Formula & Space group & System & Functional & Mean distance to the nearest neighbour [Å] & Shortest distance from S to its first shell of neighbours [Å] & Longest distance from S to its first shell of neighbours [Å] \\
\hline
ZrTaS$_2$Te$_2$ & P3m1, #156 & uniaxial ε_[1-100] = -3.6%, ε$_⊥$ = 0 & r2SCAN+D3(BJ) & 2.604 & 2.473 & 2.523 \\